{"formula": "Sr3Rh4Zn2", "sg": "C2/m, No. 12", "xc": "PET-OMAD-S (machine-learned potential)", "remark": "without LO-TO splitting", "highest Γ-point phonon frequency [cm^-1]": 256}
{"formula": "Sc3SeS2", "sg": "Immm, No. 71", "xc": "SevenNet-0 (machine-learned potential)", "GH [GPa]": 28.85, "modulus of elasticity (Hill average) [GPa]": 77.97, "Poisson's ratio from the Hill-averaged bulk and shear moduli": 0.351, "polycrystalline longitudinal sound velocity [km s⁻¹]": 5.539, "polycrystalline transverse sound velocity [km s⁻¹]": 2.654, "Debye temperature ΘD from the average sound velocity [K]": 334.3}